| Compound | System | Method | Remark | Mean d(C-O) of the bonds to the surface [angstrom] | Average Bader partial charge of the largest surface-bound fragment of a molecule [e] | Shift in the slab cell's dipole moment on inhibitor coverage, relative to the uninhibited surface (positive end towards vacuum counted as positive) [e Å] |
|---|---|---|---|---|---|---|
| amorphous MoO3 with 4.1 OH per nm² (a model of molybdenum's native oxide) | inhibitor layer of pyridine (bound by pyridine → C5H4N* + H*), 1.46 nm² cell, 0.7 molecules per nm² | r2SCAN+rVV10 | its electronic state is in doubt; one patch of a glass that a learned potential made; sensitive to the site; some protons have moved; this layer may not form | 1.29 | 1.45 | 0.88 |